Calculated properties

CsKAg2ZrS4 in P2, -1.2% biaxial strain in the (010) plane / PBEsol / static permittivity: 12
C2N2Ti3V in #166 / HSE06 / density of states within about 0.2 eV of the Fermi level: 0.274 states/eV per atom
BiCu2LaO2Se2 in #99 / r²SCAN+D3(BJ) / volume: 17 Å³/atom
CFO3RbSr in #187, +1% (10-10) biaxial strain / r2SCAN / lowest optical phonon at the zone centre (negative if imaginary): 84.88 cm⁻¹ / mean electronic relative permittivity: 2.297 / long-wavelength refractive index (mean over directions): 1.516
Hf2RhAu3 in P4mm / SevenNet-0 (machine-learned potential) / bulk modulus: 167 GPa
TaTiW8 in #2 / BEEF-vdW / volume: 16 Å³/atom
MgTaTi2 in #65, constrained to the MgSc2Ta lattice / r²SCAN+SOC / calculated band gap: 0.0 eV
Cd3Hg3S2Se4 in P1 / PBEsol / shear modulus (Hill average): 15.15 GPa / Young's modulus (Hill average): 41.59 GPa / highest zone-centre vibration of the computed cell: 269.6 cm⁻¹ / energy of mixing from Cd3SSe2 and Hg3SSe2 in the Cc structure: 1.020 meV/atom / Poisson's ratio (Hill average): 0.373 / longitudinal speed of sound in a polycrystal: 3.340 km/s
ordered Hg0.25Mg0.75O in #115 / MACE-MPA-0 (machine-learned potential) / lowest optical phonon at the zone centre (negative if imaginary): 37.73 cm⁻¹
LaMgNO in #26 / LDA / calculated band gap: 0.9 eV
Ga2Ru in #70, at 6 gigapascals / r2SCAN / longest distance from Ru to its first shell of neighbours: 2.707 Å / change in volume: -3.077 %
Co2P2Y in #139, -2.4% (100) biaxial strain / PBEsol (remark: without LO-TO splitting) / top optical phonon: 445 cm-1
Sr2MnZnO2Se2 in Cm / HSE06 / volume: 21 Å³/atom
AuPSr2 in #225 / LDA / elastic constant C44: 27.50 GPa / Poisson's ratio (Hill average): 0.256 / longitudinal speed of sound in a polycrystal: 3.849 km/s / transverse speed of sound in a polycrystal: 2.205 km/s / elastic Debye temperature: 251.4 K
I4MnRb2 in #139 / PBEsol / largest spin moment on one atom: 4.349 μB
GeLi2MgTe4 in #82, -1% (001) biaxial strain / r2SCAN / volume: 31 Å³/atom